| crystal | symmetry | system | theory | remark | result |
|---|---|---|---|---|---|
| VZrTe4 | P2/m, no. 10 | - | rVV10 | doubtful | DOS within ~0.2 eV of E_F 0.590 states/eV per atom |
| InY2La | I-4m2, no. 119 | (100) face, 4.8 Å thick film | vdW-DF-cx | - | work function φ 1.86 eV |